First-principles data

Cs2MgSbI [Cc, no. 9] was studied in PET-OMAD-S (machine-learned potential), where its mean atomic volume equals 45.6 Å^3/atom. Within PBEsol, a neutral missing Ga atom (4-fold site) in GaLuO3 [Cm, no. 8] (vs. pure elements, 30 atoms/cell) (remark: doubtful) is found to have an E_f of 8.36 eV. Within PBEsol, a neutral missing In atom in Sc5In2N7 [C2/m, no. 12] (simulation box of 28 atoms) (remark: doubtful) is found to have a net magnetic moment of the simulation cell (spin only) of 0.027 μB and a maximum spin magnetic moment on a single atom of 0.004 μB. Within PBE, Zn at the Na position in NaScO2 [R-3m, no. 166] (+4.5% biaxial strain in the (0001) plane, 1/7 doping) is found to have a net magnetic moment of the simulation cell (spin only) of 0.926 μB and a maximum spin magnetic moment on a single atom of 0.324 μB. a (010)-oriented NbMo5 surface [Cmmm, no. 65] (d_slab = 20.0 Å) was studied in PBEsol, where its calculated VBM–CBM gap equals 0.00 eV. In3AsSbP [Cmc21] was studied in revPBE (remark: doubtful: it includes the strain energy of another functional's geometry), where its heat of formation equals 0.01 eV per atom. Within PBEsol, the (111) surface of Cs2PtI6 [Fm-3m] (13.0 Å film) is found to have a surface formation energy of 0.07 J/m^2. A 2D form of InSbSTe2 [R3m, no. 160] (2-layer slab) was studied in r2SCAN+D3(BJ), where its mean NN distance equals 2.847 Å, its vertical height h between the lowest and highest atoms equals 16.80 Å and its mean interlayer distance equals 9.876 Å. Bi at the Hf position (site 2 of 4) in Hf4TiC2N3 [Cm, no. 8] (sublattice concentration 1/12) was studied in r2SCAN, where its average DOS within approximately ±0.4 eV of the Fermi level equals 0.268 states/eV per atom. The (001) face of high-temperature clinoenstatite (MgSiO3) (d_slab = 5.0 Å) was studied in PBE, where its ionization energy equals 5.75 eV. a (010)-oriented HfTaNbC3 surface [Imm2, no. 44] (d_slab = 6.7 Å) was studied in r2SCAN+D3(BJ), where its surface formation energy equals 2.03 J/m^2. The (010) surface of NbMn [Cmmm] (8.9 Å film) was studied in PBEsol, where its average DOS within approximately ±0.2 eV of the Fermi level equals 1.085 states/eV per atom, its spin polarization near EF equals -4.82 % and its maximum spin magnetic moment on a single atom equals 1.533 μB. Within PBE, a (100)-oriented PtNiSi2 surface [Pmn21, no. 31] (d_slab = 5.3 Å) is found to have a vacuum work function of 4.67 eV. Within PBE+D3(BJ), a sheet of Ga2TeSe [P-3m1] (3 layers) is found to have a cleaving energy of 0.32 J/m^2. Within PBEsol, a 2D form of Sb3GaSe4Te2 (remark: doubtful: the gap is so narrow that the bands may be crossed or inverted) is found to have a calculated VBM–CBM gap of 0.07 eV. A 2D form of ordered SnS0.5Se1.5 [C2/m, no. 12] (thickness 1 layer) was studied in PBE+D3(BJ), where its heat of formation equals -0.31 eV per atom. MgZnSiGeO6 [R3] was studied in SevenNet-0 (machine-learned potential), where its arithmetic mean of the Voigt and Reuss shear moduli equals 71.80 GPa, its E_VRH equals 188.5 GPa, its second-order elastic constant C11 equals 340.8 GPa, its second-order elastic constant C12 equals 141.9 GPa, its second-order elastic constant C13 equals 77.26 GPa and its second-order elastic constant C33 equals 263.9 GPa. 1T-Li2MnO2 was studied in PBEsol+U, where its net magnetization equals 1.00 μB/atom. BaSr2CdGe4Si [Cm] was studied in PBEsol, where its heat of formation equals -0.44 eV per atom. Within LDA, a (010)-oriented ordered Sn0.5Ge0.5O2 surface [Cmmm, no. 65] (d_slab = 13.1 Å) is found to have an ionization energy of 7.76 eV. The (001) surface of WMo2 [Fmmm] (6.7 Å film) was studied in PBEsol, where its average DOS within approximately ±0.2 eV of the Fermi level equals 0.959 states/eV per atom. Within PET-OMat-S (machine-learned potential), Ga2AlN2As [P3m1, no. 156] is found to have a heat of formation of -0.42 eV per atom. In experiments on ZnGeP2 (I-42d), a = 5.46, c = 10.75 Å (CuFeS2 type). Within PBEsol, chalcopyrite ZnGeP2 is found to have a cell parameter a of 5.432 Å and a lattice parameter c of 10.69 Å. Within PBE+D3(BJ), a sheet of Pt3Se4Te2 [P3m1] (2 layers) is found to have a cleaving energy of 0.85 J/m^2. Measurements on the (111) surface of Al (Fm-3m) find a work function of 4.25 eV (single crystal, (111) face, clean surface). a (111)-oriented Al surface [Fm-3m, no. 225] (d_slab = 9.3 Å) was studied in PBE, where its vacuum work function equals 4.03 eV. Within PET-OMat-S (machine-learned potential), a (100)-oriented YIr2Si2 surface [I4/mmm, no. 139] (d_slab = 6.0 Å) is found to have a surface formation energy of 1.98 J/m^2. Within GFN1-xTB (tight binding), NbMoWReS8 [Pmm2] (remark: doubtful: it relaxed to a cell whose proportions differ from the given one's by over 8%) is found to have an average DOS within approximately ±0.4 eV of the Fermi level of 0.499 states/eV per atom and a Γ-point frequency of the computational cell's topmost phonon branch of 399.4 cm⁻¹. Neutral antisite Ru on the La sublattice in C15 LaRu2 (Ru-rich environment, 24 atoms per supercell) was studied in LDA, where its E_f equals 2.68 eV. Within PBE+D4, a (11-20)-oriented ordered HgS0.5Se0.5 surface [P3m1, no. 156] (d_slab = 8.7 Å) is found to have an electron affinity (EA) of 4.72 eV. Within LDA, a (001)-oriented Sr2CuO4 surface [I4/mmm, no. 139] (d_slab = 12.1 Å) is found to have a mean NN distance of 2.062 Å, a height difference between the highest and lowest nuclei in the film of 9.829 Å and a shortest interatomic contact of 1.895 Å. Within r2SCAN+rVV10, neutral interstitial P in AlPS2Se2 [P-4, no. 81] (simulation box of 24 atoms) (remark: doubtful) is found to have a net magnetic moment of the simulation cell (spin only) of 0.331 μB and a maximum spin magnetic moment on a single atom of 0.055 μB. Within r2SCAN, TaSbNbAsO10 [Amm2, no. 38] is found to have a calculated VBM–CBM gap of 2.96 eV.